Calculated properties

With r2SCAN + Boltzmann transport with electron-phonon scattering, we obtain for NbIr3 (Pm-3m) (remark: this method missed its lab check) an intrinsic (phonon-limited) resistivity ρ at 295 K of 7.68 micro-ohm cm and a phonon-limited electron mean free path at 295 K, calculated as ρλ divided by the phonon-limited resistivity of 16.5 nm.

With r2SCAN + Boltzmann transport with electron-phonon scattering, we obtain for LaCu2 (P6/mmm) (remark: this method missed its lab check) a ρph along the a axis at 295 K of 16.4 micro-ohm cm, a c-axis phonon-limited resistivity at 295 K of 27.7 micro-ohm cm, a phonon-limited electrical resistivity at 295 K from the direction-averaged conductivity of 19.0 micro-ohm cm and a phonon-limited electron mean free path at 295 K, calculated as ρλ divided by the phonon-limited resistivity of 5.91 nm.

Calculations on La3Ga (Pm-3m) with PBEsol + Boltzmann transport with electron-phonon scattering (remark: the same calculation in r2SCAN missed its lab check; the lattice has imaginary phonons at 295 K in one or more functionals; the mean free path is too short for Boltzmann transport to be reliable; the phonons aren't converged) yield an intrinsic (phonon-limited) resistivity ρ at 295 K of 118 micro-ohm cm and a phonon-limited electron mean free path at 295 K, calculated as ρλ divided by the phonon-limited resistivity of 0.894 nm.

Calculations on CrB-type TaB with PBEsol + Boltzmann transport (remark: the same calculation in r2SCAN missed its lab check) yield a ρph along the a axis at 295 K of 10.8 micro-ohm cm, an electrical resistivity due to phonon scattering at 295 K, current along b of 7.63 micro-ohm cm, a c-axis phonon-limited resistivity at 295 K of 7.29 micro-ohm cm and a direction-averaged phonon-limited resistivity at 295 K of 8.32 micro-ohm cm.

With PBEsol + Boltzmann transport with electron-phonon scattering, we obtain for YAu (Cmcm) (cell edges ordered a < c < b) (remark: the same calculation in r2SCAN missed its lab check) a ρph along the a axis at 295 K of 24.3 micro-ohm cm, an electrical resistivity due to phonon scattering at 295 K, current along b of 32.6 micro-ohm cm, a c-axis phonon-limited resistivity at 295 K of 26.1 micro-ohm cm, a phonon-limited electrical resistivity at 295 K from the direction-averaged conductivity of 27.2 micro-ohm cm and a phonon-limited electron mean free path at 295 K, calculated as ρλ divided by the phonon-limited resistivity of 5.57 nm.

With r2SCAN + Boltzmann transport, we obtain for Zr4Al3 (P6/mmm) (remark: this method missed its lab check) a ρph along the a axis at 295 K of 29.8 micro-ohm cm, a c-axis phonon-limited resistivity at 295 K of 14.8 micro-ohm cm and a direction-averaged phonon-limited resistivity at 295 K of 22.2 micro-ohm cm.

With PBEsol + Boltzmann transport with electron-phonon scattering, we obtain for L12 Al3Sc (remark: the same calculation in r2SCAN missed its lab check) an intrinsic (phonon-limited) resistivity ρ at 295 K of 6.19 micro-ohm cm and a phonon-limited electron mean free path at 295 K, calculated as ρλ divided by the phonon-limited resistivity of 21.1 nm.

Calculations on tetragonal PdO with PBEsol + Boltzmann transport with electron-phonon scattering (remark: the same calculation in r2SCAN missed its lab check; it has a gap, or nearly one, in some functional, so may be no metal) yield a ρph along the a axis at 295 K of 18.3 micro-ohm cm, a c-axis phonon-limited resistivity at 295 K of 40.2 micro-ohm cm, a phonon-limited electrical resistivity at 295 K from the direction-averaged conductivity of 22.4 micro-ohm cm and a phonon-limited electron mean free path at 295 K, calculated as ρλ divided by the phonon-limited resistivity of 20.2 nm.

Calculations on ε-Cu3Sn (Pmmn) (with the a axis shorter than b) with r2SCAN + Boltzmann transport (remark: this method missed its lab check) yield a ρph along the a axis at 295 K of 5.39 micro-ohm cm, an electrical resistivity due to phonon scattering at 295 K, current along b of 6.17 micro-ohm cm, a c-axis phonon-limited resistivity at 295 K of 6.88 micro-ohm cm and a direction-averaged phonon-limited resistivity at 295 K of 6.09 micro-ohm cm.

Calculations on AlB2-type ScB2 (P6/mmm) with PBEsol + Boltzmann transport with electron-phonon scattering (remark: the same calculation in r2SCAN missed its lab check) yield a ρph along the a axis at 295 K of 7.06 micro-ohm cm, a c-axis phonon-limited resistivity at 295 K of 8.19 micro-ohm cm, a phonon-limited electrical resistivity at 295 K from the direction-averaged conductivity of 7.40 micro-ohm cm and a phonon-limited electron mean free path at 295 K, calculated as ρλ divided by the phonon-limited resistivity of 13.1 nm.

With r2SCAN + Boltzmann transport, we obtain for Heusler Au2ScAl (remark: this method missed its lab check; the phonons aren't converged; the lattice has imaginary phonons at 295 K in one or more functionals; the mean free path is too short for Boltzmann transport to be reliable) an intrinsic (phonon-limited) resistivity ρ at 295 K of 42.4 micro-ohm cm, an intrinsic (phonon-limited) resistivity ρ at 373 K of 52.6 micro-ohm cm and an intrinsic (phonon-limited) resistivity ρ at 673 K of 88.4 micro-ohm cm.

Calculations on ScRh3 (Pm-3m) with PBEsol + Boltzmann transport (remark: the same calculation in r2SCAN missed its lab check) yield an intrinsic (phonon-limited) resistivity ρ at 295 K of 13.8 micro-ohm cm, an intrinsic (phonon-limited) resistivity ρ at 373 K of 17.8 micro-ohm cm and an intrinsic (phonon-limited) resistivity ρ at 673 K of 32.6 micro-ohm cm.

With r2SCAN + Boltzmann transport, we obtain for ZrNi2Si2 (I4/mmm) (remark: this method missed its lab check) a ρph along the a axis at 295 K of 15.8 micro-ohm cm, a c-axis phonon-limited resistivity at 295 K of 8.58 micro-ohm cm and a direction-averaged phonon-limited resistivity at 295 K of 12.4 micro-ohm cm.

Calculations on fluorite-type CoSi2 (Fm-3m) with r2SCAN + Boltzmann transport (remark: this method missed its lab check) yield an intrinsic (phonon-limited) resistivity ρ at 295 K of 8.76 micro-ohm cm, an intrinsic (phonon-limited) resistivity ρ at 373 K of 11.7 micro-ohm cm and an intrinsic (phonon-limited) resistivity ρ at 673 K of 22.6 micro-ohm cm.

Calculations on Mg2Ni3Si Laves phase with r2SCAN + Boltzmann transport (remark: this method missed its lab check) yield a ρph along the a axis at 295 K of 23.8 micro-ohm cm, a c-axis phonon-limited resistivity at 295 K of 6.68 micro-ohm cm and a direction-averaged phonon-limited resistivity at 295 K of 12.8 micro-ohm cm.

Calculations on moncheite (PtTe2) with r2SCAN + Boltzmann transport with electron-phonon scattering (remark: this method missed its lab check; without dispersion, so weakly bound layers or chains may lie too far apart) yield a ρph along the a axis at 295 K of 32.9 micro-ohm cm, a c-axis phonon-limited resistivity at 295 K of 32.0 micro-ohm cm, a phonon-limited electrical resistivity at 295 K from the direction-averaged conductivity of 32.6 micro-ohm cm and a phonon-limited electron mean free path at 295 K, calculated as ρλ divided by the phonon-limited resistivity of 7.32 nm.

With r2SCAN + Boltzmann transport, we obtain for Li2AgSn (F-43m) (remark: this method missed its lab check) an intrinsic (phonon-limited) resistivity ρ at 295 K of 8.99 micro-ohm cm, an intrinsic (phonon-limited) resistivity ρ at 373 K of 11.6 micro-ohm cm and an intrinsic (phonon-limited) resistivity ρ at 673 K of 21.5 micro-ohm cm.

With r2SCAN + Boltzmann transport, we obtain for β′-AgZn (Pm-3m) (remark: this method missed its lab check) an intrinsic (phonon-limited) resistivity ρ at 295 K of 5.37 micro-ohm cm, an intrinsic (phonon-limited) resistivity ρ at 373 K of 6.83 micro-ohm cm and an intrinsic (phonon-limited) resistivity ρ at 673 K of 12.4 micro-ohm cm.

With PBEsol + Boltzmann transport, we obtain for Os (P63/mmc) a ρph along the a axis at 295 K of 7.81 micro-ohm cm, a c-axis phonon-limited resistivity at 295 K of 5.31 micro-ohm cm and a direction-averaged phonon-limited resistivity at 295 K of 6.75 micro-ohm cm.

Calculations on LuPd2Si2 (I4/mmm) with r2SCAN+SOC + Boltzmann transport (remark: the same calculation in r2SCAN missed its lab check) yield a ρph along the a axis at 295 K of 22.8 micro-ohm cm, a c-axis phonon-limited resistivity at 295 K of 9.61 micro-ohm cm and a direction-averaged phonon-limited resistivity at 295 K of 15.6 micro-ohm cm.

With PBEsol + Boltzmann transport, we obtain for Ni2ScAl (Fm-3m) (remark: the same calculation in r2SCAN missed its lab check) an intrinsic (phonon-limited) resistivity ρ at 295 K of 12.9 micro-ohm cm, an intrinsic (phonon-limited) resistivity ρ at 373 K of 16.5 micro-ohm cm and an intrinsic (phonon-limited) resistivity ρ at 673 K of 30.3 micro-ohm cm.

Calculations on Pd5ZnP (P4/mmm) with r2SCAN+SOC + Boltzmann transport (remark: the same calculation in r2SCAN missed its lab check) yield a ρph along the a axis at 295 K of 13.3 micro-ohm cm, a c-axis phonon-limited resistivity at 295 K of 10.8 micro-ohm cm and a direction-averaged phonon-limited resistivity at 295 K of 12.4 micro-ohm cm.

With RPBE + Boltzmann transport, we obtain for Ti2Rh (I4/mmm) (remark: the same calculation in r2SCAN missed its lab check) a ρph along the a axis at 295 K of 9.58 micro-ohm cm, a c-axis phonon-limited resistivity at 295 K of 17.5 micro-ohm cm and a direction-averaged phonon-limited resistivity at 295 K of 11.3 micro-ohm cm.

Calculations on L12 Ni3Si with RPBE + Boltzmann transport (remark: the same calculation in r2SCAN missed its lab check) yield an intrinsic (phonon-limited) resistivity ρ at 295 K of 43.3 micro-ohm cm, an intrinsic (phonon-limited) resistivity ρ at 373 K of 49.5 micro-ohm cm and an intrinsic (phonon-limited) resistivity ρ at 673 K of 66.0 micro-ohm cm.

With RPBE + Boltzmann transport, we obtain for 4H-Ag (P63/mmc) a ρph along the a axis at 295 K of 2.36 micro-ohm cm, a c-axis phonon-limited resistivity at 295 K of 2.30 micro-ohm cm and a direction-averaged phonon-limited resistivity at 295 K of 2.34 micro-ohm cm.

With r2SCAN + Boltzmann transport with electron-phonon scattering, we obtain for A15 Ta3Sn (remark: this method missed its lab check; the mean free path is too short for Boltzmann transport to be reliable) an intrinsic (phonon-limited) resistivity ρ at 295 K of 198 micro-ohm cm and a phonon-limited electron mean free path at 295 K, calculated as ρλ divided by the phonon-limited resistivity of 0.543 nm.

Calculations on ZrTe (P-6m2) with PBEsol + Boltzmann transport with electron-phonon scattering (remark: the same calculation in r2SCAN missed its lab check; its Fermi surface is small, so slight doping could change this greatly; may not be converged) yield a ρph along the a axis at 295 K of 45.7 micro-ohm cm, a c-axis phonon-limited resistivity at 295 K of 29.2 micro-ohm cm, a phonon-limited electrical resistivity at 295 K from the direction-averaged conductivity of 38.4 micro-ohm cm and a phonon-limited electron mean free path at 295 K, calculated as ρλ divided by the phonon-limited resistivity of 54.4 nm.

With RPBE + Boltzmann transport, we obtain for Ca2MgPd2 (Immm) (remark: the same calculation in r2SCAN missed its lab check) a ρph along the a axis at 295 K of 5.73 micro-ohm cm, an electrical resistivity due to phonon scattering at 295 K, current along b of 6.50 micro-ohm cm, a c-axis phonon-limited resistivity at 295 K of 8.07 micro-ohm cm and a direction-averaged phonon-limited resistivity at 295 K of 6.63 micro-ohm cm.

With RPBE + Boltzmann transport with electron-phonon scattering, we obtain for LiPd2Sn (Fm-3m) (remark: the same calculation in r2SCAN missed its lab check; the lattice has imaginary phonons at 295 K in one or more functionals) an intrinsic (phonon-limited) resistivity ρ at 295 K of 10.2 micro-ohm cm and a phonon-limited electron mean free path at 295 K, calculated as ρλ divided by the phonon-limited resistivity of 8.46 nm.

Calculations on LiCu2Si (Fm-3m) with PBEsol + Boltzmann transport with electron-phonon scattering (remark: the same calculation in r2SCAN missed its lab check) yield an intrinsic (phonon-limited) resistivity ρ at 295 K of 5.13 micro-ohm cm and a phonon-limited electron mean free path at 295 K, calculated as ρλ divided by the phonon-limited resistivity of 17.6 nm.

With r2SCAN+SOC + Boltzmann transport, we obtain for α-Pt2Si (remark: the same calculation in r2SCAN missed its lab check) a ρph along the a axis at 295 K of 5.53 micro-ohm cm, a c-axis phonon-limited resistivity at 295 K of 4.54 micro-ohm cm and a direction-averaged phonon-limited resistivity at 295 K of 5.16 micro-ohm cm.

Calculations on CsCl-type YCu with RPBE + Boltzmann transport with electron-phonon scattering (remark: the same calculation in r2SCAN missed its lab check) yield an intrinsic (phonon-limited) resistivity ρ at 295 K of 17.0 micro-ohm cm and a phonon-limited electron mean free path at 295 K, calculated as ρλ divided by the phonon-limited resistivity of 7.03 nm.